According to harmonic transition-state theory on rev-vdW-DF2, Si$_3$H$_8$* → SiH$_3$SiH$_2$SiH$_2$* + H* on NiSi$_2$(111), Si-terminated, 7.8 CO nm⁻² precoverage (A = 1.15 nm²) (remark: this method missed its lab check on clean surfaces' barriers; the layer has a lower arrangement that the search missed; the surface itself rearranges; counts from the reactant's rearranged layer; the top may be too high, as its layer is in a higher form than the reactant's; the layer is metastable; any barrier to entering the layer is left out) has a log10 γ (reaction probability per gas-phase collision with the surface, no blocking by the layer, 300 °C) of -6.8. At the r2SCAN on HSE06 geometries level, a Nb-for-Si substitution (Nb$_{Si}$) in 4H-SiC [P6$_3$mc, no. 186] (4H polytype, charge -1, spin 1, on the quasi-cubic site of Si, about C3v symmetry, nucleus: Si with 4 C at 1.85 to 1.91 Å, 3.3 Å from the atom with the most spin, mean of 3 alike) shows a spin density integrated over the atom's Voronoi cell of 0.018 electrons. According to ωB97M-V/SMD//B3LYP-D4 with 12 explicit outer waters, [Pt(C$_3$H$_2$O$_4$)$_2$]²⁻ in aqueous solution (square planar, singlet, ligand bound by 4 carboxyl O; ligand, in any protonation state: malonate) has a summed IAO partial charge of the outer waters of -0.56 e. At the RPBE on rescaled rev-vdW-DF2 geometries level, F absorbed interstitially beneath the Si/Ti mixed-terminated (131) surface of C54-type TiSi$_2$ (a < b < c convention, 1.4 F nm⁻², most stable subsurface site at depth ≤ 2.15 Å) (remark: the same calculation in rev-vdW-DF2 missed its lab check on pure metals; a host atom moved far off its site; metastable, as a structure with a displaced host atom lies lower) shows an energy change on inserting one F atom into the solid from gaseous HF with evolution of ½ H$_2$ gas (negative if energy is released) of 1.47 eV and an energy relative to the adsorbed state F* of 3.30 eV. At the HSE06 on r2SCAN geometries level, an O atom (bonded to 3 Ga; 2.24 Å from the defect) at interstitial H (charge -1; as a hydroxyl; nearest metals Zn at 2.7 Å, Ga at 2.7 Å, Ga at 2.9 Å, In at 2.9 Å and Ga at 3.2 Å) in amorphous In-Ga-Zn oxide (In:Ga:Zn = 1:3:2) (remark: such values missed their lab check; a learned potential made the glass; metals trap two of the electrons, and in HSE06 such forms are almost never as stable as charge +1) shows an electric quadrupole coupling constant C_Q of the O-17 nucleus of -5.11 MHz. At the BEEF-vdW on rev-vdW-DF2 geometries level, an ordered monolayer of the sulfonic acid C10H5F17O3S (R-SO3H → RSO3* + ½ H2, R = 1H,1H,2H,2H-perfluorodecyl) on clean Mo(110) (packing density 2.86 molecules/nm², 1 per supercell) (remark: this kind of calculation missed its lab check; such changes were mostly too negative) shows a work function shift ΔΦ on coating of -1.42 eV. At the BEEF-vdW + harmonic transition-state theory on rescaled rev-vdW-DF2 geometries and vibrations level, nitrogen ingress at the (100) face of rhodium (N_ads → N_sub for the weakest-bound of 3 adatoms per cell (5.2 atoms nm⁻²), minimum-energy sites, subsurface site taken within the first 2.15 Å, coadsorbates staying on the surface) (remark: not checked against measurements) shows a decadic logarithm of the 200 °C rate coefficient in s⁻¹ of -1.2, a decadic logarithm of the 300 °C rate coefficient in s⁻¹ of 1.2 and a decadic logarithm of the 400 °C rate coefficient in s⁻¹ of 2.9. According to harmonic transition-state theory on rev-vdW-DF2, the reaction Ni(tmeda)Cl2* → Ni(tmeda)Cl* + Cl* on Ni/Si-terminated NiSi(111) precovered with 2.6 N(CH3)2 per nm² (1.54 nm² cell, tmeda: tetramethylethylenediamine) (remark: this method missed its lab check on clean surfaces' barriers; the barrier may be too high, as the path starts above the reactants' lowest state; any barrier to entering the layer is left out; may be too fast, as any rise to the separated fragments isn't counted) has a log10 γ (reaction probability per gas-phase collision with the surface, no blocking by the layer, 300 °C) of -2.8. At the r2SCAN ΔSCF level, the Ge–Sr complex (Ge$_{Zr}$–Sr$_{Zr}$) in monoclinic ZrO$_2$ (charge -2, atom: Sr with 7 O at 2.30 to 2.54 Å, part of the defect) (remark: such values missed their lab check, which had only other elements) shows a Sr 3d core-level shift with respect to Sr_Zr in the -2 charge state of 0.36 eV, a Sr 3d BE shift due to initial-state effects, relative to the Sr-on-Zr defect at q = -2 of 0.33 eV and a final-state contribution to the Sr 3d core-level shift relative to Sr on the Zr site in charge state -2 of 0.03 eV. At the HSE06-D3(BJ)//r2SCAN+rVV10 with a ωB97M-V cluster correction level, the etch step (*Ge)2GeBr2 + Br(g) → (*Ge)GeBr3 + *Ge• (Br• breaking the Ge-Ge back bond; once the site has reacted with 1 Br2) on Ge(100)-(2×1) surface with every surface dimer terminated by one Br per atom (cell area 1.28 nm²) (remark: not checked against measurements; includes the strain of a crowded layer; one ligand starts as a bridge to another atom; without the halogen atom's spin-orbit coupling) shows a reactant adsorption energy before reaction (negative means binding) of -0.38 eV. At the r2SCAN on rescaled PBEsol geometries level, a free-standing [100] nanowire (d = 0.59 nm) of Ni [Fm$\bar{3}$m, no. 225] (9-atom repeat unit) (remark: not checked against measurements) shows an excess energy with respect to bulk at 0 K of 1.277 eV atom⁻¹ and an excess energy per unit nominal surface area at 0 K of 2.86 J m-2. According to LAK on r2SCAN geometries, an O atom (bonded to 1 Ga and 2 Zn; to 1 Ga and 3 Zn without the defect; 2.82 Å from the defect) at an O vacancy (charge +2; the missing O was bonded to 1 Ga and 3 Zn; nearest metals Ga at 2.1 Å, Zn at 2.7 Å, Zn at 2.8 Å, Zn at 2.9 Å and Ga at 3.2 Å) in amorphous Ga-Zn-O with Ga:Zn = 1:1 (remark: such values missed their lab check; a learned potential made the glass; includes a lasting rearrangement of the glass) has an electric quadrupole coupling constant C_Q of the O-17 nucleus of -4.20 MHz. At the LC-ωPBE level, a near-interface N dangling bond back-bonded to three Al atoms in Al$_2$O$_3$/Al$_{0.25}$Ga$_{0.75}$N(0001) (1.1 Å into the Al0.25Ga0.75N from interface 2, the N face, (000-1), of Al0.25Ga0.75N against Al2O3, total charge 0, reaction: N• + H2 → N-H + H) (remark: one path at one site in one model; not checked against measurements) shows a ΔE(∞), reactants and products each at infinite separation of -0.39 eV. At the PBEsol on HSE06 geometries level, the Ti–O complex (Ti$_{In}$–O$_{i}$) in bixbyite In$_2$O$_3$ (charge +2, spin 1/2, on the In site with 6 O at a mean 2.19 Å, about C1 symmetry, nucleus: Ti with 7 O at 1.91 to 2.13 Å, part of the defect, 2.13 Å from the atom with the most spin) (remark: not checked against measurements) shows a ⁴⁷Ti quadrupolar coupling constant of 23.7 MHz. At the HSE06 hybrid DFT level, a Ga dangling bond (backed by three N) with Mg in place of the Ga near the interface of Si3N4 on the polar faces of Al0.25Ga0.75N (0.6 Å into the Al0.25Ga0.75N from interface 1, the metal face, (0001), of Al0.25Ga0.75N against Si3N4) (remark: one site in one model; a metastable level; this method missed its lab check) shows a thermodynamic charge-state transition energy (0/-1) from the valence band top of Al$_{0.25}$Ga$_{0.75}$N of 3.70 eV. According to HSE06 on r2SCAN geometries, an O atom (bonded to 3 In and 1 Ga at 1.94 to 2.32 Å) in amorphous In-Ga-O with In:Ga = 2:1 (melt-quench model no. 6, without defects) (remark: such values missed their lab check; a learned potential made the glass) has an electric quadrupole coupling constant C_Q of the O-17 nucleus of -2.74 MHz. At the r2SCAN+rVV10 level, an isolated Bi adatom on clean β-Mo$_2$N(001) (remark: this method missed its lab check on barriers; the slab's magnetism may be an artefact) shows an E$_a$ for hopping along the fast-diffusion direction of 1.549 eV. According to DD-r2SCAN, Ga on Zn's site next to Zn on Ga's site in InGaZnO4 [P2/m] (with its cations ordered, net spin 1 μB at charge +1 and 0 μB at charge 0, in a metastable form at charge +1) has a (+1/0) CTL above the VBM of 0.78 eV and a (+1/0) CTL below the CBM of 3.30 eV. According to r2SCAN+rVV10, the band of the W-C stretch of C bonded to O and W (2 modes per cell) at the reacting site after the step W(CO)6 → W(CO)5* + CO* on clean Ru(0001) (simulation cell of 1.0 nm²) (remark: not checked against measurements; the product may have lower forms) has an infrared band strength per cell for out-of-plane polarisation of 5.9 km/mol. According to ωB97M-V/SMD//B3LYP-D4, the aqueous cleavage of the Si-O bond of Si(OSiH3)F2-OSiH3 (a cluster model of SiO2) by HF2⁻ (no further explicit waters, etchant at 1 mol/L, associative path) (remark: this method missed its lab check; with so few waters the barrier may be far off) has a gas-phase electronic contribution to ΔG‡ at 25 °C of 103.6 kJ/mol, a continuum solvation component of the Gibbs free energy barrier at 25 °C of -32.4 kJ/mol, a zero-point energy contribution to the Gibbs free energy of activation at 25 °C of -7.8 kJ/mol, a thermal enthalpy correction to ΔG‡ (excluding ZPE) at 25 °C of -2.6 kJ/mol and a −TΔS contribution to ΔG‡ at 25 °C of 7.1 kJ/mol. According to r2SCAN meta-GGA, amorphous Ta$_{40}$W$_{35}$Si$_{25}$ with one Ta atom replaced by Ti (average over sites) (remark: not checked against measurements; a learned potential made the glass; only 2 sites gave a value) has a substitutional energy with respect to bulk titanium and bulk tantalum of -0.44 eV. At the HSE06 on r2SCAN geometries level, an extra Mo atom in amorphous Ge2As3Se5 (charge +2, Fermi level at mid-gap, mean over cells' lowest sites) (remark: not checked against measurements; a learned potential made the glass; the guest binds to a flaw of the glass in some cells) shows a solution energy relative to an isolated Mo atom of -4.01 eV. According to HSE06-D3(BJ)//r2SCAN+rVV10, the ligand transfer F* + Si(CH3)4 → CH3* + SiF(CH3)3, which hands CH3 to the added Zr atom (originally bonded to 6 F) on (100) surface of β-ZrF$_4$ with one ZrF$_4$ unit added (cell area 1.54 nm²) (remark: not checked against measurements) has a reactant adsorption energy before reaction (negative means binding) of -0.45 eV, a net reaction energy including product desorption, relative to the separated reactants of 0.74 eV, an energy of the adsorbed products relative to the separated reactants, before desorption of -0.15 eV and a desorption energy of the product molecule of 0.89 eV. At the ωB97M-V/SMD//B3LYP-D4 level, the second transition state in the aqueous cleavage of the Si-Si bond of SiH2(OH)-SiH3 (a cluster model of silicon) by HF with H3O⁺ (3 further explicit waters, etchant at 1 mol/L, its parts already together, associative path; at this point: Si-Si breaks and 3 H transfers) shows a Wiberg index of the scissile Si–Si bond to the leaving group of 0.37, a central Si atomic charge (IAO) of 1.30 e and a net atomic charge of the leaving Si from IAO population analysis of -0.14 e. At the LAK on r2SCAN geometries level, an O atom (bonded to 2 In and 1 Ga; 2.39 Å from the defect) at interstitial H (charge -1; as H on metal; nearest metals Ga at 1.5 Å, Ga at 1.9 Å, Ga at 2.8 Å, In at 3.0 Å and Ga at 3.1 Å) in amorphous In-Ga-O with In:Ga = 1:2 (remark: such values missed their lab check; a learned potential made the glass; usually not the lowest form at this charge) shows an electric quadrupole coupling constant C_Q of the O-17 nucleus of 5.01 MHz. At the r2SCAN with half a core hole level, an O atom (of a hydroxyl; neighbours In at 2.18 Å (which has 6 O), In at 2.29 Å (6 O), In at 2.56 Å (6 O); H at 0.975 Å; 0.97 Å from the defect) at interstitial H (charge +1; as a hydroxyl; nearest metals Zn at 2.5 Å, In at 2.6 Å, In at 2.7 Å, In at 2.9 Å and In at 3.1 Å) in amorphous In-Zn-O with In:Zn = 5:1 (remark: such values missed their lab check; a learned potential made the glass) shows an O K-edge XANES onset shift (same atom, with defect minus without) of 1.86 eV and a ΔE$_{centroid}$ (O K-edge XAS, relative to the same atom without the defect) of 1.41 eV. According to ωB97M-V//ωB97X-D3(BJ), the gas-phase proton-transfer reaction SnClI + HI → SnI$_2$ + HCl has an Eckart-barrier tunneling enhancement factor at the highest saddle point at 100 °C of 1, an Eckart-barrier tunneling enhancement factor at the highest saddle point at 200 °C of 1, an Eckart-barrier tunneling enhancement factor at the highest saddle point at 300 °C of 1 and an Eckart-barrier tunneling enhancement factor at the highest saddle point at 400 °C of 1. At the HSE06 on r2SCAN geometries level, a Ga atom (bonded to 5 O; 3.40 Å from the defect) at an O vacancy holding one H (charge -1; as H on metal; the missing O was bonded to 2 In and 2 Zn; nearest metals Zn at 1.7 Å, In at 1.8 Å, Zn at 2.0 Å, In at 2.4 Å and In at 3.5 Å) in amorphous mixed oxide of indium, gallium and zinc in the atomic proportions 2:1:3 (remark: such values missed their lab check; a learned potential made the glass; it may ionize in a larger cell; metals trap two of the electrons, and in HSE06 such forms are almost never as stable as charge +1) shows a gallium-71 quadrupolar coupling C_Q of 16.9 MHz. According to G0W0@ωB97X-D3(BJ)//ωB97X-D3(BJ), gaseous MoF2 (name: molybdenum difluoride) (remark: not checked against measurements) has a BE of occupied level 7 (levels counted from the highest, degeneracies grouped) of 15.7 eV, a BE of occupied level 8 (levels counted from the highest, degeneracies grouped) of 16.1 eV, a BE of occupied level 9 (levels counted from the highest, degeneracies grouped) of 35.2 eV and a BE of occupied level 10 (levels counted from the highest, degeneracies grouped) of 35.7 eV. At the HSE06 hybrid DFT level, interstitial W in luzonite Ga3AlAs4 [P-43m] (an ordered alloy) (remark: a lower state may be missing; spin-orbit coupling matters here, and is left out; less sure for a partly filled d or f shell; this method missed its lab check) shows a (+2/+1) CTL above the VBM of 0.48 eV, a (+2/+1) CTL below the CBM of 1.19 eV, a (+1/0) CTL above the VBM of 0.95 eV and a (+1/0) CTL below the CBM of 0.72 eV. According to optB86b-vdW on r2SCAN geometries, Be diffusing by the vacancy mechanism in RuTi [Pm$\bar{3}$m, no. 221] (substitutional on the Ru site, paired with a Ru vacancy, chemical potentials limited by the elemental phases or spontaneous vacancy formation, competing compounds neglected) (remark: the same calculation in r2SCAN missed its lab check; a structure wasn't relaxed in its final electronic state; an upper bound; diffusion in real samples may be far faster) has an activation energy of diffusion with equilibrium vacancies, Ru-rich of 6.43 eV and an activation energy of diffusion with equilibrium vacancies, Ti-rich of 4.90 eV. At the HSE06 hybrid DFT level, an O vacancy in amorphous In-Si oxide (In:Si = 14:1) (mean over 3 sites with 2 In + 1 Si around the O site) (remark: a learned potential made the glass; probably too shallow; leaves out levels buried in the valence band; some of its traps are shallow in r2SCAN, and may ionise in a larger cell) shows a filled KS defect level referenced to the conduction-band minimum, charge 0 of -1.15 eV.